DFT results

When one impact of a neutral 14.3 eV Xe atom on pristine platinum (111) surface (incident at 45° from the normal, on a line that passes 0.97 Å from Pt at the top and 1.34 Å from Pt at the top, slab at 0 K, depths below the host's highest atom, negative above it) is calculated with r²SCAN molecular dynamics (remark: one trajectory, not a mean), the distance of the incident particle from the nearest target atom 90.3 fs into the simulation is 2.03 Å, the distance of the incident particle from the nearest target atom 94.3 fs into the simulation is 2.00 Å, the distance of the incident particle from the nearest target atom 133.7 fs into the simulation is 2.72 Å, the distance of the incident particle from the nearest target atom 174.4 fs into the simulation is 2.95 Å, the distance of the incident particle from the nearest target atom 234.7 fs into the simulation is 4.07 Å and the distance of the incident particle from the nearest target atom 275.2 fs into the simulation is 4.64 Å.
When one impact of a neutral 15 eV He atom on pristine tungsten (100) surface (incident along the normal, on a line that passes 1.81 Å from W at the top and 1.89 Å from W at the top, slab at 0 K, depths below the host's highest atom, negative above it) is calculated with r²SCAN molecular dynamics (remark: one trajectory, not a mean), the distance of the incident particle from the nearest target atom 0.5 fs into the simulation is 3.52 Å, the distance of the incident particle from the nearest target atom 2.9 fs into the simulation is 2.98 Å, the distance of the incident particle from the nearest target atom 5.4 fs into the simulation is 2.50 Å, the distance of the incident particle from the nearest target atom 7.8 fs into the simulation is 2.10 Å, the distance of the incident particle from the nearest target atom 10.4 fs into the simulation is 1.86 Å and the distance of the incident particle from the nearest target atom 13.2 fs into the simulation is 1.72 Å.